Computed values

## Cs2Rb5Au3O2 [I4/mmm]
r2SCAN results
electron effective mass in the ab plane: 0.39 mₑ

## Cs3U2O7 [Cmcm]
r2SCAN+U results
splitting between the top valence band and the next same-spin band: 0.00 eV
energy distance to the opposite-spin VBM: 0.71 eV

## YZn4Ga3 [P4/mmm]
r2SCAN results
interband imaginary permittivity ε″ at 0.5 eV: 42
interband imaginary permittivity ε″ at 0.75 eV: 39
interband imaginary permittivity ε″ at 1 eV: 30
interband imaginary permittivity ε″ at 1.25 eV: 25
interband imaginary permittivity ε″ at 1.5 eV: 17
interband imaginary permittivity ε″ at 2 eV: 21

## YPdSi3 [I4mm]
r2SCAN results
N(E_F): 0.30 per eV per atom

## Ba6GeO2 [C2/m]
r2SCAN+rVV10 results
remark: elastically unstable
46 component of the elastic stiffness tensor in Voigt notation: 0.0 GPa

## TaMoC [C2/m]
r2SCAN results
Mo–C nearest-neighbor distance: 2.12 Å
Ta–C nearest-neighbor distance: 2.14 Å

## Th(HSO4)2(SO4) [P-1]
r2SCAN results
45 component of the elastic stiffness tensor in Voigt notation: -3.1 GPa
46 component of the elastic stiffness tensor in Voigt notation: -3.2 GPa
56 component of the elastic stiffness tensor in Voigt notation: 1.5 GPa

## Hg·NH3 [Aem2]
r2SCAN+rVV10 results
real relative permittivity (n² − k²) at 633 nm: 14
imaginary part of the dielectric function at 633 nm: 3.9

## LuOBr [P4/nmm]
r2SCAN+rVV10 results
E(VB) − E(VB−1): 0.02 eV

## SrPtCuGe2 [I-4m2]
r2SCAN results
Cu–Ge nearest-neighbor distance: 2.50 Å
Pt–Ge nearest-neighbor distance: 2.50 Å
Sr–Ge nearest-neighbor distance: 3.33 Å

## CaCeCu2Si2 [P-3m1]
r2SCAN results
Cu–Si nearest-neighbor distance: 2.40 Å
Ce–Si nearest-neighbor distance: 3.02 Å
Ca–Cu nearest-neighbor distance: 3.11 Å

## Na2NpTe3 [C2/m]
r2SCAN+rVV10 results
magnetization M: 0.00 μ_B/atom

## YAuZn4 [P-6m2]
r2SCAN results
mean Bader basin volume V_Bader of Y: 16.5 Å3
mean Bader basin volume V_Bader of Au: 23.0 Å3
mean Bader basin volume V_Bader of Zn: 16.0 Å3

## Cs2LiCuH4 [Fddd]
r2SCAN results
volume: 19.9 Å^3/atom

## CmHCl2 [R3m]
r2SCAN+rVV10 results
density-of-states mass of conduction electrons: 13 mₑ
effective density of states at the conduction band edge at 300 K: 1.1e+21 cm^-3
CB1–CB2 separation within the CBM spin channel: 0.10 eV
effective mass of a hole (m*_h): 1.9 mₑ
density of states effective mass of holes: 2.0 mₑ
valence band effective density of states N_v at 300 K: 7.3e+19 cm^-3

## KLiNpSe3 [P2_1/m]
r2SCAN+rVV10 shifted to the HSE06 gap results
refractive index n (λ → ∞): 2.27
electronic contribution to the dielectric constant: 5.15
589 nm refractive index: 2.46
Δn(λ → ∞): 0.215
double refraction for 589 nm light: 0.327
direct optical absorption onset E_onset at 1 μm⁻¹: 2.49 eV

## farringtonite Mg3(PO4)2 [P21/c]
r2SCAN results
hole eff. mass (a direction): 2.6 mₑ
hole effective mass perpendicular to the ab plane: 27 mₑ

## SrAcAgTe3 [P21/m]
r2SCAN+rVV10 results
ΔE_hull: 53 meV atom⁻¹
cohesion energy: 4.21 eV per atom
density ρ: 6.29 g/cm^3
formation energy per atom including spin-orbit coupling: -1.463 eV per atom

## Ag2Bi2SeS3 [Imm2]
r2SCAN results
m_e*[010]: 0.061 mₑ
electron m* (∥ a): 0.42 mₑ
electron effective mass along [001]: 1.4 mₑ

## CuCo3Pd2Se8 [R3m]
r2SCAN results
N(E_F): 0.49 per eV per atom

## Cs2RbIrBr6 [Fm-3m]
r2SCAN+SOC results
spin splitting ΔE_VB: 0.00 meV
linear spin-splitting coefficient for holes: 0.00 eV Å
magnitude of the conduction-band spin splitting: 0.00 meV
spin-splitting parameter α of the conduction band: 0.00 eV Å

## Mg2Co3O8 [P-1]
r2SCAN+U results
44 component of the elastic stiffness tensor in Voigt notation: 32.0 GPa
55 component of the elastic stiffness tensor in Voigt notation: 38.4 GPa
66 component of the elastic stiffness tensor in Voigt notation: 101 GPa
14 component of the elastic stiffness tensor in Voigt notation: 2.6 GPa
15 component of the elastic stiffness tensor in Voigt notation: 8.7 GPa
16 component of the elastic stiffness tensor in Voigt notation: -5.9 GPa

## Er3NiGaS7 [P6_3]
r2SCAN results
G: 40.2 GPa
Young's modulus (Y): 101 GPa
Poisson's ratio ν: 0.26
density ρ: 5.95 g/cm^3
bulk modulus B: 69.6 GPa
Ranganathan–Ostoja-Starzewski anisotropy index: 0.02

## YbTe3O8 [P-1]
HSE06 results
computed bandgap: 0.00 eV